First-principles data

[HSE06+D3] thorium ditelluride (R-3m): calculated band gap = 1.22 eV